Calculations on the reaction CH2C* → CHC* + H* on Co(0001) with r²SCAN+rVV10//rev-vdW-DF2 (remark: the same calculation in rev-vdW-DF2 missed its lab check) yield an activation barrier relative to the adsorbed reactant of 0.54 eV.
With rev-vdW-DF2, we obtain for the dissociation step *CH2CO → *CH2 + *CO on the (110) facet of W (remark: this method missed its lab check) an activation barrier relative to the adsorbed reactant of 0.72 eV and an apparent activation energy relative to the gas-phase reactant of -2.27 eV.
Calculations on B atom transfer from adsorbed BBB to the Si-terminated C54-TiSi2(111) surface, leaving B2* with optB88-vdW//rev-vdW-DF2 (remark: the same calculation in rev-vdW-DF2 missed its lab check; the surface itself rearranges; only an estimate, as no saddle converged) yield an activation barrier relative to the adsorbed reactant of 0.59 eV.
Calculations on H–I bond cleavage in adsorbed HI, leaving H* and I*, on tetragonal WSi2(112) with Si termination with r²SCAN+rVV10//rev-vdW-DF2 (remark: the same calculation in rev-vdW-DF2 missed its lab check; the top lies below the separated reactants or products) yield an activation barrier relative to the adsorbed reactant of -0.03 eV and an apparent activation energy relative to the gas-phase reactant of -0.38 eV.
With RPBE//rev-vdW-DF2, we obtain for the reaction Al(Me-amd)(CH3)2* → Al(Me-amd)(CH3)* + CH3* on Al/Rh-terminated RhAl(110) (Me-amd: N,N'-dimethylacetamidinate) (remark: the reactant is unbound in this method, so this means little) an activation barrier relative to the adsorbed reactant of 0.24 eV.
With optB88-vdW//rev-vdW-DF2, we obtain for the elementary step H2* → 2H* on Mo(110) with a Cl precoverage of 8.9 × 10¹⁴ atoms/cm² (supercell area of 1.12 nm²) (remark: the same calculation in rev-vdW-DF2 missed its lab check on clean surfaces' barriers) an activation barrier relative to the adsorbed reactant of 0.68 eV and an apparent activation energy relative to the gas-phase reactant of 0.61 eV.
Calculations on the reaction CH3C(CH2)CH3* → CH3C(CH2)CH2* + H* on Ru(0001) with RPBE//rev-vdW-DF2 yield an activation barrier relative to the adsorbed reactant of 0.64 eV and an apparent activation energy relative to the gas-phase reactant of 0.50 eV.
Calculations on RhCl2* → RhCl* + Cl* on Rh(211) precovered with 3.7 Cl/nm² (supercell area of 1.07 nm²) with RPBE//rev-vdW-DF2 yield an activation barrier relative to the adsorbed reactant of 0.44 eV, an E_a,rev (from separately adsorbed products) of 0.34 eV and a coverage-induced shift of the transition-state energy from its clean-surface value, both relative to the gas phase of 1.04 eV.
Calculations on the reaction Mo(CO)* → Mo* + CO* on Si-terminated Mo3Si(110) with r²SCAN+rVV10//rev-vdW-DF2 (remark: the same calculation in rev-vdW-DF2 missed its lab check; an earlier saddle may be higher) yield an activation barrier relative to the adsorbed reactant of 0.35 eV.
With r²SCAN+rVV10//rev-vdW-DF2, we obtain for CH3CH2C(ads) → CH3CHC(ads) + H(ads) on Al-terminated RuAl(100) (remark: the same calculation in rev-vdW-DF2 missed its lab check) an activation barrier relative to the adsorbed reactant of 0.64 eV.
With r²SCAN+rVV10//rev-vdW-DF2, we obtain for the reaction Mo(NH3)(Cp)* → Mo(Cp)* + NH3* on Mo/N-terminated β-Mo2N(001) (remark: the same calculation in rev-vdW-DF2 missed its lab check) an activation barrier relative to the adsorbed reactant of 0.04 eV.
With RPBE//rev-vdW-DF2, we obtain for Al(acac)Cl* dissociation to AlCl* and acac* on Al/Ir-terminated IrAl(110) (acac: acetylacetonate) (remark: DFT didn't follow the whole path) an activation barrier relative to the adsorbed reactant of 1.27 eV.
With RPBE//rev-vdW-DF2, we obtain for hydrogen transfer from Ti(NH)* to the N/Ti-terminated TiN(100) surface to give TiN* and H* (remark: the barrier may be too low, as DFT didn't follow the whole path) an activation barrier relative to the adsorbed reactant of 0.77 eV.
Calculations on the dissociation of adsorbed SiH3CH3 into adsorbed SiH2CH3 and adsorbed H on the Ru/Si-terminated (110) surface of CsCl-type RuSi with RPBE//rev-vdW-DF2 (remark: it probably has a faster way to split) yield an activation barrier relative to the adsorbed reactant of 0.40 eV and an apparent activation energy relative to the gas-phase reactant of -0.48 eV.
Calculations on the dissociation of SiI3N(C(CH3)(NCH3))(CH3)* into SiI2N(C(CH3)(NCH3))(CH3)* and I* on Si-terminated NiSi2(111) with r²SCAN+rVV10//rev-vdW-DF2 (remark: the same calculation in rev-vdW-DF2 missed its lab check; a lower, chelated state may have been missed) yield an activation barrier relative to the adsorbed reactant of 0.07 eV.
With optB88-vdW//rev-vdW-DF2, we obtain for the reaction CH3C(CH2)CH3* → CH3C(CH)CH3* + H* on Si-terminated TaSi2(10-12) (remark: the same calculation in rev-vdW-DF2 missed its lab check) an activation barrier relative to the adsorbed reactant of 0.76 eV and an apparent activation energy relative to the gas-phase reactant of -0.14 eV.
With optB88-vdW//rev-vdW-DF2, we obtain for the bond-breaking step that turns adsorbed CHCHCH into adsorbed CHCHC plus hydrogen adatom on Hf/N-terminated HfN(100) (remark: the same calculation in rev-vdW-DF2 missed its lab check; the program warned about an electronic state; a much lower path may exist) an activation barrier relative to the adsorbed reactant of 1.64 eV.
With optB88-vdW//rev-vdW-DF2, we obtain for SiCl4(ads) → SiCl3(ads) + Cl(ads) on Si-terminated Mo5Si3(110) (remark: the same calculation in rev-vdW-DF2 missed its lab check) an activation barrier relative to the adsorbed reactant of 0.58 eV and an apparent activation energy relative to the gas-phase reactant of 0.07 eV.
With rev-vdW-DF2, we obtain for the reaction SiH3I* → SiH3* + I* on Si-terminated ZrSi2(021) (axes c < a < b) (remark: this method missed its lab check) an activation barrier relative to the adsorbed reactant of 0.01 eV and an apparent activation energy relative to the gas-phase reactant of -0.57 eV.
With RPBE//rev-vdW-DF2, we obtain for the reaction Ni(CH3CH(CH2)CH3)(tmeda)Cl* → Ni(CH3C(CH2)CH3)(tmeda)Cl* + H* on Al/Ni-terminated NiAl(110) (tmeda: tetramethylethylenediamine) an activation barrier relative to the adsorbed reactant of 1.52 eV.
Calculations on PH3* dissociation to PH2* + H* on Si-terminated PtSi(011) (cell axes ordered b < a < c) with rev-vdW-DF2 (remark: this method missed its lab check) yield an activation barrier relative to the adsorbed reactant of 0.37 eV and an apparent activation energy relative to the gas-phase reactant of -0.40 eV.
With r²SCAN+rVV10//rev-vdW-DF2, we obtain for CH3C(CH3)OH(ads) → CH3C(CH2)OH(ads) + H(ads) on the Ni(111) surface (remark: the same calculation in rev-vdW-DF2 missed its lab check) an activation barrier relative to the adsorbed reactant of 0.62 eV.
With rev-vdW-DF2, we obtain for loss of hydrogen to the surface, cyclo[CH2CH2CH2CH2CH2CH2CH2CH]* → cyclo[CH2CH2CH2CH2CH2CH2CHCH]* + H*, on Al-terminated θ-CuAl2(001) (remark: this method missed its lab check) an activation barrier relative to the adsorbed reactant of 1.05 eV.
Calculations on the dissociation step *CHCHCHCHC → *CHCHCHC + *CH on the (111) facet of Ir with r²SCAN+rVV10//rev-vdW-DF2 (remark: the same calculation in rev-vdW-DF2 missed its lab check) yield an activation barrier relative to the adsorbed reactant of 1.17 eV.
With optB88-vdW//rev-vdW-DF2, we obtain for CH2NH_ad → CH2_ad + NH_ad on NiSi(010) (Ni/Si-term., b < a < c) (remark: the same calculation in rev-vdW-DF2 missed its lab check) an activation barrier relative to the adsorbed reactant of 1.66 eV and an apparent activation energy relative to the gas-phase reactant of -0.77 eV.
With RPBE//rev-vdW-DF2, we obtain for SiClF3(ads) → SiF3(ads) + Cl(ads) on Si-terminated RhSi(011) (MnP type, axes b < a < c) (remark: the reactant is unbound in this method, so this means little) an activation barrier relative to the adsorbed reactant of 1.00 eV.
Calculations on the surface reaction Al(N(CH3)2)(C2H5)2(ads) → Al(C2H5)2(ads) + N(CH3)2(ads) on the Al termination of Al3Ti(110) with rev-vdW-DF2 (remark: this method missed its lab check) yield an activation barrier relative to the adsorbed reactant of 1.04 eV and an apparent activation energy relative to the gas-phase reactant of -0.81 eV.
Calculations on BI_ads → B_ads + I_ads on the (111) surface of copper with RPBE//rev-vdW-DF2 yield an activation barrier relative to the adsorbed reactant of 0.99 eV.
With RPBE//rev-vdW-DF2, we obtain for bond scission in CH3CH2CH2C* yielding CH3CH2CHC* + H* on hexagonal MoSi2(10-11) terminated by Si atoms an activation barrier relative to the adsorbed reactant of 0.54 eV.